## (0001) face of hexagonal-phase La2O3 after hydroxylation, with OH at an areal density of 10.0 nm⁻², surface O atom (bonded to 5 La; 3.3 Å below the adsorbate-free surface's top heavy atom) beside reacted F2 (split into 2 × F (on La)), at a coverage of 0.83/nm²
r2SCAN ΔSCF on r2SCAN+rVV10 geometries results
remark: its lab check passed, but had no case like this; one of several forms of this termination; the surface is metastable, as it has a lower form; the substrate's O line converged slowly; other products may be lower
initial-state part of the O 1s shift (relative to the substrate's own line): -0.07 eV